Simulation summary

With r2SCAN+rVV10, we obtain for the band of the antisymmetric deformation of CH3 bonded to C (mixed with the scissor of CH2 bonded to C and N; 3 modes per cell) at the reacting site after the step O-H* + (O)2Hf(NEtMe)2* → (O)3Hf(NEtMe)* + HNEtMe (earlier: Hf(NEtMe)4 binds at O-H and loses NEtMe as HNEtMe, then the grafted group loses NEtMe as HNEtMe to another O-H) on OH-terminated amorphous SiO2 (4.1 OH nm⁻²) (1.5 nm² cell) (remark: such values missed their lab check in r2SCAN+rVV10; one small patch, and a learned potential made the glass; the product may have lower forms) a harmonic wavenumber (intensity-weighted mean) of 1484 cm-1 and a harmonic wavenumber with D in place of H of 1067 cm-1.